Within rev-vdW-DF2//r2SCAN+rVV10, the etch step (*Ge)(*GeH)2GeF + HF(g) + HF(g) → (*GeH)2GeF2 + *GeH + HF(g) (HF breaking the Ge-Ge back bond, with a second HF as the proton's relay) on H-terminated Ge(110) (one H per surface Ge atom) (1.36 nm² cell) (remark: not checked against measurements) is found to have a co-adsorption energy of both molecules before reaction (negative if bound) of -0.87 eV, a reaction energy (from the separated reactants to the separated products) of 0.00 eV, a reaction energy (from the separated reactants to the adsorbed products, before desorption) of -0.38 eV and a desorption energy of the gaseous product of 0.37 eV. The band of the rock of SH2 bonded to Zn (mixed with the wag of SH2 bonded to Zn; the higher in wavenumber of 2 such; one mode per cell) at the reacting site before the step S-H* + HfCl4 → S-HfCl3* + HCl on zinc-blende ZnS(110), with one H2S for each top Zn, a third of them split into SH and H (1.2 nm² cell) was studied in r2SCAN+rVV10, where its share of the named motion in the band equals 60 %. Within r2SCAN on r2SCAN+rVV10 geometries, a Cl atom (in Cl3Si; bonded to Si, and to Cu of the surface) of reacted SiCl4 (split into Cl3Si (on Cu and O) and Cl (on Cu)) on bare Cu2O(111) surface (coverage 0.81 per nm²) (remark: another termination may be more stable; the surface is metastable, as it has a lower form; includes a rearrangement of the slab; other products may be lower) is found to have a Bader charge of Cl (ground state) of -0.69 e. diffusion of the interstitial Cl along the Σ7 (21-30) twin boundary in WC-type TaN was studied in r2SCAN (remark: not checked against measurements; a path might leave an antisite behind), where its migration barrier (along [4-510]) equals 6.89 eV. Rh(Me-amd)(CO)2 + CH3OH → RhH(Me-amd)(CH3O)(CO)2 (oxidative addition, gas phase) (Me-amd: N,N'-dimethylacetamidinate) was studied in ωB97M-V//ωB97X-D3(BJ), where its Eckart tunneling factor at the highest transition state (100 °C) equals 3.3, its Eckart tunneling factor at the highest transition state (200 °C) equals 2, its Eckart tunneling factor at the highest transition state (300 °C) equals 1.6 and its Eckart tunneling factor at the highest transition state (400 °C) equals 1.4. Within PBEsol (partly with r2SCAN force constants) + T-matrix and Boltzmann transport, Si on O's site in beta-Ga2O3 (space group C2/m) (threefold (two tetrahedral Ga neighbors) O site, neutral, Si relaxed off the site, 1e20 defects/cm³) (remark: the same calculation in r2SCAN missed its lab check; the longest shear waves are probably too slow) is found to have a mean phonon-defect scattering rate from the mass change alone (1 THz) of 0.0026 ns⁻¹. Within RPBE//r2SCAN+rVV10, the reaction O-H* + ReF6 → O-ReF5* + HF (first ligand exchange) on α-cristobalite SiO2(101) with 4.9 single silanols per nm² (1.63 nm² cell) (remark: r2SCAN+rVV10 missed its lab check on barriers) is found to have an activation barrier (from the adsorbed state) of 1.17 eV, a transition-state energy (relative to the separated reactants) of 1.40 eV, a reverse barrier (from the adsorbed products) of 0.71 eV and an overall barrier (largest rise from any state to a later one, desorption included) of 1.40 eV. As_Si-N_i in c-silicon (net spin 0 μB at charge +2 and 1 μB at charge +1) was studied in HSE06 (remark: one charge is never the lowest (negative U); the pair isn't bound at some charges; such energies were too low in their lab check), where its vertical emission energy if radiative (electron capture at charge +2) equals 0.82 eV, its vertical photoionization energy (electron release from charge +1) equals 1.07 eV, its vertical emission energy if radiative (hole capture at charge +1) equals 0.08 eV and its vertical photoionization energy (hole release from charge +2) equals 0.33 eV. An O atom (bonded to 3 In and 1 Ga; 3.89 Å from the defect) at an O vacancy holding one H (charge +1; as H on metal; the missing O was bonded to 2 In and 1 Ga; nearest metals In at 1.9 Å, Ga at 2.0 Å, In at 2.5 Å, In at 3.4 Å and In at 3.4 Å) in amorphous In-Ga oxide (In:Ga = 2:1) was studied in HSE06 on r2SCAN geometries (remark: such values missed their lab check; a learned potential made the glass), where its quadrupole coupling C_Q of ¹⁷O equals -3.29 MHz. Within r2SCAN+rVV10, initially bare tetragonal SrTiO3(001), TiO2-ended, after replacing 14.9 O per nm² by S (1.21 nm² cell) (remark: a rebuilt layer, which a real surface needn't reach; from a provisional projection) is found to have a mean ICOHP of the intact back bonds to O before the modification (lifted surface Ti bonded to 3 S of the added atoms) of -5.66 eV and a mean ICOHP of the intact back bonds to O after the modification (lifted surface Ti bonded to 3 S of the added atoms) of -6.40 eV. Within binary-encounter-Bethe (BEB) theory on G0W0 levels//ωB97X-D3(BJ), gaseous BCl(OH) (name: chloro(hydroxo)boron) (remark: this method missed its lab check) is found to have a peak total electron-impact ionization cross section of 7.09 Å². An ordered alloy formed by replacing 1 out of every 8 Ti atoms with Si in titanium nitride (TiN) (space group Fm-3m, cubic) (neutral Ti7SiN8 cell of symmetry Fm-3m, in tension along [100], other stresses relaxed) was studied in r2SCAN, where its shortest Ti-N distance (among the unstrained crystal's neighbours, at the highest stress) equals 2.06 Å, its longest Ti-N distance (among the unstrained crystal's neighbours, at the highest stress) equals 2.61 Å, its shortest Si-N distance (among the unstrained crystal's neighbours, at the highest stress) equals 1.91 Å and its longest Si-N distance (among the unstrained crystal's neighbours, at the highest stress) equals 2.17 Å.